First-principles data

Crystal & Space group & Case & Method & Remark & Most positive thermodynamically stable charge state [e] \\
\hline
ordered Ga$_{0.125}$Al$_{0.875}$N & Cm, #8 & Mg on the Al site (Mg$_{Al}$), ordered compound, not a random alloy, Wyckoff site 2a, 4 × N at d$_{avg}$ = 1.90 Å & DD-RSH-CAM & a further charge may be stable; this method missed its lab check & 1 \\